According to PBEsol, the band of the symmetric Si-O stretch of OH bonded to Si (one mode per cell) at the reacting site before the step O-H* + (O)2Hf(C5H5)(NMe2)* → (O)3Hf(C5H5)* + HNMe2 (earlier: HfCp(NMe2)3 binds at O-H and loses NMe2 as HNMe2, then the grafted group loses NMe2 as HNMe2 to another O-H) on a-SiO2 (4.1 OH/nm²) (1.5 nm² cell) (remark: not checked against measurements; one small patch, and a learned potential made the glass; rough, from few k-points) has an in-plane infrared intensity I_x + I_y per cell of 16 km/mol.